Sr6SiGeN6 (space group R3)
functional: PBEsol+D3(BJ)
remark: doubtful: it includes the strain energy of another functional's geometry
mixing energy relative to Sr3GeN3 and Sr3SiN3 in the R-3 structure: -6.018 meV/atom